We ran r2SCAN+SOC on GaAlAu4Y6 (I4/mmm) (remark: doubtful: it includes the strain energy of another functional's geometry) and found that its mixing energy relative to Y3Au2Al and Y3Au2Ga in the P4/mmm structure is 3.294 meV per atom.